First-principles data

Compound	Symmetry	Case	Theory	Result
NbTiO4	#65	-	GGA-PBEsol	largest Nb–ligand distance in the first coordination shell 2.030 Å
NbWGeSi3	Cm	at 8 GPa	r²SCAN	largest Nb–ligand distance in the first coordination shell 2.686 Å; change in cell volume -3.713 %